Simulation summary

Pb4CdSe5 (Immm) | PBEsol | calculated smallest direct gap 0.571 eV